Simulation summary

## amorphous form of In2O3, O vacancy with one H 3.3 Å away (charge 0; as H on metal; the missing O was bonded to 3 In; the metals nearest to the vacant site are In at 1.6 Å, In at 2.1 Å, In at 2.4 Å, In at 3.1 Å and In at 3.8 Å)
HSE06 on r2SCAN geometries results
remark: not checked against measurements; a learned potential made the glass; this form is never the stable one in HSE06
standard deviation of the full EPR spectrum due to In, Ga and H hyperfine splittings: 224.5 mT
standard deviation of the complete electron paramagnetic resonance line shape from hyperfine coupling to all indium, gallium and hydrogen nuclei but the single largest contributor: 140.2 mT
spin-density participation ratio normalised to a cell of about 180 atoms: 0.054

## gas-phase dissociative electron attachment e⁻ + Co(CO)(NO)(py) → Co(CO)(py)⁻ + NO, py: pyridine
PBE0-D3(BJ)//ωB97X-D3(BJ) results
remark: not checked against measurements; a ground state's spin is unsure
thermochemical threshold at 0 K: 1.01 eV

## S-doped Ti(0001) (one substitutional dopant, site 2.2 Å below the surface)
RPBE on rescaled rev-vdW-DF2 geometries results
remark: the same calculation in rev-vdW-DF2 missed its lab check on pure metals; magnetic, but relaxed without spin; a whole plane shifted sideways, so it may depend on the slab's size
S_Ti defect formation energy with chemical potentials from gas-phase H2S minus H2 for S and the elemental solid for Ti: -0.96 eV
energy of the impurity at this site relative to the same kind of site 4.5 Å deep (negative means more stable here): -0.35 eV

## gas-phase dissociation NbF4(OtBu) → NbF3(OtBu) + F
ωB97M-V//ωB97X-D3(BJ) results
remark: not checked against measurements
0 K bond dissociation energy: 5.37 eV

## amorphous Ga2O3, Ga atom (bonded to 4 O; 3.16 Å from the defect) at an O vacancy holding one H (charge -1; as H on metal; the missing O was bonded to 3 Ga; nearest metals Ga at 1.5 Å, Ga at 1.8 Å, Ga at 2.2 Å, Ga at 3.3 Å and Ga at 3.4 Å)
LAK on r2SCAN geometries results
remark: such values missed their lab check; a learned potential made the glass; metals trap two of the electrons
C_Q(⁷¹Ga): -25.8 MHz

## O-transfer step from adsorbed CCCHO to the Ir(100) surface, CCCHO* → CHCC* + O*
harmonic transition-state theory on RPBE//rev-vdW-DF2 results
log10 k_fwd (s⁻¹) at 200 °C: 3.8
log10 k_fwd (s⁻¹) at 300 °C: 5.4
log10 k_fwd (s⁻¹) at 400 °C: 6.6
log₁₀(k_−1/s⁻¹), reverse step, per site with θ = 1 for each reacting adsorbate, T = 300 °C: 8.0

## bare monoclinic HfO2(-111), Cl atom (bonded to 2 Hf of the surface) of reacted GeCl4 (split into Cl3Ge (on Hf and O) and Cl (on Hf)), coverage 0.76 per nm²
r2SCAN+rVV10 results
remark: other products may be lower
smallest r(Cl–Hf) to a substrate atom: 2.59 angstrom
maximum bond length r_max(Cl–Hf_surf): 2.99 angstrom
height h above the top non-H atom of the adsorbate-free slab: 0.9 angstrom

## rock-salt PbSe [Fm-3m], interstitial K
HSE06 results
remark: the guest may have taken a host atom's site
nearest-neighbour K–Se distance, charge state +1: 3.06 angstrom

## tetragonal SrTiO3, vacant Ti site (Va_Ti), net spin moment: 1 μB for charge -1, 0 μB for charge -2, metastable defect configuration for charge -2
HSE06 results
remark: one charge is never the lowest (negative U); depends on the cell's size; may include a distortion of the host itself
charge-state transition level (-/2-) referenced to the VBM: 1.79 eV
charge-state transition level (-/2-) under the CBM: 1.56 eV

## BN [F-43m], C on B's site next to O on N's site, charge +1, spin 1/2, about C3v symmetry, nucleus: N with 4 B at 1.54 to 1.56 Å, 3.72 Å from the atom with the most spin, mean of 3 alike
PBEsol on HSE06 geometries results
isotropic ¹⁴N hfcc: 5.06 MHz
axial part b of the ¹⁴N hyperfine interaction (A∥ = a_iso + 2b): 0.47 MHz
¹⁴N nuclear quadrupole coupling constant: 0.09 MHz
atomic spin population (Voronoi partitioning): 0.008 electrons

## O vacancy in amorphous In-Ga-Sn-Zn oxide (In:Ga:Sn:Zn = 2:1:1:2), Fermi level at the conduction band edge, relative to ½O2
r2SCAN results
remark: a learned potential made the glass; not checked against measurements; some of its traps are shallow in r2SCAN, and may ionise in a larger cell
formation energy spread (1σ) over sites at charge 0: 0.45 eV

## second transition state for cleavage of the Ta–O bond in the Ta2O5 cluster model TaO(OH)2-OTaO(OH)2 by HF2⁻ in water, 6 further explicit waters, etchant at 1 mol/L, a path on which the metal first binds the new group; at this point: Ta-F forms and 2 H transfers
ωB97M-V/SMD//B3LYP-D4 results
Wiberg bond order between the central Ta and the leaving O: 0.85
IAO atomic charge at the Ta centre: 1.96 e
IAO charge on the leaving O: -0.83 e
Ta-F WBO (bond being formed): 0.04

## amorphous In-Ga-Zn oxide (In:Ga:Zn = 3:1:1), O atom (bonded to 1 In, 1 Ga and 1 Zn; 2.64 Å from the defect) at an O vacancy (charge 0; the missing O was bonded to 1 In and 2 Ga; nearest metals In at 1.5 Å, Ga at 1.6 Å, Ga at 2.4 Å, Zn at 2.7 Å and In at 3.4 Å)
HSE06 on r2SCAN geometries results
remark: such values missed their lab check; a learned potential made the glass; the sign means little, as η is near 1
¹⁷O C_Q: -3.82 MHz

## an As dangling bond (backed by one Al, one Ga and one In) near the interface of Al2O3 on As-terminated In0.5Ga0.5As(001), 1.0 Å into the In0.5Ga0.5As from interface 2, the lower As-terminated (001) face of In0.5Ga0.5As against Al2O3, total charge 0, reaction: As-H + HCl → As-Cl + H2
HISS results
remark: one path at one site in one model; an end point may not be fully relaxed; the path dips below its end; not checked against measurements
final-state energy EFS measured from the neutral passivated site and gas-phase HCl at infinite separation: 0.90 eV

## Langmuir–Hinshelwood step HCOOH* + F* → HCOO* + HF* on the (111) surface of Rh precovered with 9.9 F per nm², A = 1.01 nm²
optB88-vdW//rev-vdW-DF2 results
remark: the same calculation in rev-vdW-DF2 missed its lab check on clean surfaces' barriers; an adsorbed state may be short-lived; only an estimate, as no saddle converged
transition-state energy relative to the separately adsorbed products: 1.30 eV

## cubic AuAl2 [Fm-3m], substitutional Sn on the Al site (Sn_Al)
PBEsol on r2SCAN geometries results
remark: not checked against measurements
Sn impurity formation energy, referenced to bulk Sn and bulk Al: 0.80 eV

## NH2NH adsorbed on Mo(321) precovered with 12.6 NH per nm², 1.11 nm² cell
rev-vdW-DF2 results
net Bader charge of the adsorbate: -0.46 e
change in surface work function after adsorption: -0.03 eV
maximum harmonic vibrational wavenumber of the adsorbate: 3396 cm-1

## the reaction NiCp(NO)* → Ni(Cp)* + NO* on Ni/Si-terminated NiSi(111) precovered with 5.2 CH3 per nm², 1.16 nm² cell
harmonic transition-state theory on r2SCAN+rVV10//rev-vdW-DF2 results
remark: the same calculation in rev-vdW-DF2 missed its lab check on clean surfaces' barriers; the layer rearranges into a higher form than its reference, and a lower one may exist; an adsorbed state may be short-lived; may be too fast, as any rise to the separated fragments isn't counted
log10 k_fwd (s⁻¹) at 200 °C: 9.7
log10 k_fwd (s⁻¹) at 300 °C: 10.2
log10 k_fwd (s⁻¹) at 400 °C: 10.5

## clean MgO(100) surface, one impact of a neutral 50 eV Ar atom, incident along the normal, aimed at a point 0.1 Å from the middle of the widest gap between the top atoms, on a line that passes 1.40 Å from O at the top and 1.45 Å from Mg at the top, slab at 0 K
r2SCAN molecular dynamics results
remark: the total energy wasn't well conserved; one trajectory, not a mean
highest recoil energy among the slab's magnesium atoms: 6.00 eV
highest recoil energy among the slab's oxygen atoms: 6.07 eV

## cubic Au [Fm-3m], Ni in solid solution
optB86b-vdW on r2SCAN geometries results
remark: the same calculation in r2SCAN missed its lab check on differences between solutes
equilibrium vacancy-mechanism diffusion activation energy Q, measured from its lowest-energy site: 1.41 eV

## Ge-O bond scission in GeF3-OSi(OH)3 (Ge silicate cluster model) by aqueous HF in the presence of H3O⁺, 1 M pre-complexed etchant, +3 explicit H2O, associative route
ωB97M-V/SMD//B3LYP-D4 results
remark: this method missed its lab check
ΔE_elec of the reactant complex vs. separated reactants: -43.3 kJ/mol
electronic energy of INT1 (adduct) relative to the isolated reactants: -99.3 kJ/mol
electronic energy of TS2 (Ge–O bond formation) relative to separated reactants: -84.3 kJ/mol
electronic energy of the addition intermediate Int2 relative to the separated-reactant asymptote: -116.7 kJ/mol
relative electronic energy of TS3 (H transfer, separated reactants set to zero): -97.1 kJ/mol
electronic energy of INT3 (adduct) relative to the separated reactants: -118.7 kJ/mol

## amorphous SiO2 with 4.1 Si-CH3 per nm², one impact of a neutral 25 eV H atom, incident along the normal, on a line that passes 0.98 Å from H 1.2 Å above the top and 1.54 Å from H 1.4 Å above the top, slab at 0 K, depths below the host's highest atom, negative above it
r2SCAN molecular dynamics results
remark: one trajectory, not a mean; a learned potential made the glass
substrate kinetic energy Ek at 0.1 fs: 0.00 eV
substrate kinetic energy Ek at 1 fs: 0.00 eV
substrate kinetic energy Ek at 2 fs: 0.00 eV
substrate kinetic energy Ek at 2.9 fs: 0.00 eV
substrate kinetic energy Ek at 3.8 fs: 0.01 eV
substrate kinetic energy Ek at 4.7 fs: 0.03 eV

## β-Si3N4(0001) with 6.0 NH2/nm² and 6.0 NH/nm², band of the rock of CH3 bonded to C (mixed with the rock of CH3 bonded to N; the higher in wavenumber of 2 such; one mode per cell) at the reacting site after the step N-H* + Hf(NEtMe)4 → N-Hf(NEtMe)3* + HNEtMe, simulation cell of 1.5 nm²
rev-vdW-DF2 results
remark: not checked against measurements; the product may have lower forms
integrated IR absorption intensity per cell, polarised along the surface normal: 0.0 km/mol

## fluorite CaF2, interstitial Sn (Sn_i) diffusion, path: the lowest for long-range travel, charge 0
DD-r2SCAN results
remark: depends on the cell's size; a rival form or path lies close; not checked against measurements
lowest principal value of the elastic dipole difference, saddle point minus orientation-averaged ground state (positive = expansive): -3.5 eV
intermediate principal value of the saddle-point elastic dipole tensor relative to the orientation-averaged ground state (positive = expansive): 0.1 eV
maximum eigenvalue of the elastic dipole difference P_saddle − ⟨Pgs⟩, with ⟨ ⟩ the average over orientations (positive = expansive): 15.6 eV

## amorphous In-Zn-O with In:Zn = 1:3, O atom (neighbours Zn at 1.91 Å (which has 4 O), Zn at 1.93 Å (4 O), Zn at 1.97 Å (4 O), In at 2.27 Å (6 O); 3.56 Å from the defect) at an O vacancy holding one H (charge +1; as H on metal; the missing O was bonded to 1 In and 3 Zn; nearest metals In at 1.8 Å, Zn at 2.1 Å, Zn at 2.2 Å, Zn at 2.2 Å and In at 3.3 Å)
r2SCAN ΔSCF results
remark: not checked against measurements; a learned potential made the glass; without the cell's charged background, about 0.2 eV higher per unit of positive charge
O 1s chemical shift in binding energy, referenced to the average of all O sites in the defect-free film: -0.26 eV

## monoclinic (P21/c) Hf0.5Zr0.5O2 with Sc on 12.5% of the cation sites and W on 6.25% of the cation sites, stress-free, one quasi-random Hf13Zr13Sc4W2O64 cell
PBEsol results
remark: not checked against measurements
average high-frequency dielectric constant ε∞: 5.29

## gas-phase dissociative ionization e⁻ + S(NMe2)2 → S(NMe2) + NMe2⁺ (rearranged) + 2 e⁻
B2GP-PLYP-D3(BJ)//ωB97X-D3(BJ) results
remark: not checked against measurements
thermochemical threshold at 0 K: 7.73 eV

## amorphous Ga-Zn oxide (Ga:Zn = 2:1), Ga atom (neighbours O at 1.81, 1.81, 1.82 and 2.00 Å; nearest metal Ga at 2.76 Å; 2.07 Å from the defect) at an O vacancy (charge +2; the missing O was bonded to 2 Ga and 1 Zn; nearest metals Ga at 2.1 Å, Zn at 2.1 Å, Ga at 2.5 Å, Zn at 2.8 Å and Ga at 3.1 Å)
r2SCAN results
remark: not checked against measurements; a learned potential made the glass; includes a lasting rearrangement of the glass; without the cell's charged background, about 0.2 eV higher per unit of positive charge; with the core hole its sign may differ
initial-state Ga 1s binding energy relative to the average for gallium in the defect-free film: 0.41 eV
initial-state gallium 1s core-electron binding energy minus that of the same atom without the defect: 0.59 eV

## α-quartz GeO2 [P3121], Ce on Ge's site
HSE06 results
remark: less sure for a partly filled d or f shell; a charge may not be stable; the carriers may be the host's own; the host's gap may be too narrow; not checked against measurements
charge-state transition level (2+/+) referenced to the VBM: 0.87 eV
charge-state transition level (2+/+) under the CBM: 4.71 eV

## GaN, Li–Ge complex (Li_Ga–Ge_Ga), net magnetization 2 μB (q = +1), 1 μB (q = 0)
HSE06 results
remark: such energies were too low in their lab check
vertical photoluminescence energy for electron capture at charge +1: 2.30 eV
vertical photoionization energy for hole emission from charge state +1: 0.91 eV

## gaseous Al(OH)2, name: dihydroxoaluminium
binary-encounter-Bethe (BEB) theory on G0W0 levels//ωB97X-D3(BJ) results
remark: not checked against measurements
ionization rate constant Kiz for Maxwellian electrons at Te = 2 eV: 2.7e-16 m³/s
ionization rate constant Kiz for Maxwellian electrons at Te = 3 eV: 1.8e-15 m³/s
ionization rate constant Kiz for Maxwellian electrons at Te = 5 eV: 1e-14 m³/s
ionization rate constant Kiz for Maxwellian electrons at Te = 10 eV: 5e-14 m³/s

## intermediate of the Zn(OH)(H2O)2-SeH + HF reaction (ZnSe cluster model, Zn–Se cleavage, in water), 3 further explicit waters, etchant at 1 mol/L, a path on which the metal first binds the new group; at this point: with the bond whole and a new group other than water on the metal
ωB97M-V/SMD//B3LYP-D4 results
Wiberg bond order between the central Zn and the leaving Se: 0.42
IAO atomic charge at the Zn centre: 1.46 e
IAO charge on the leaving Se: -0.78 e
WBI of the newly formed Zn–F bond: 0.13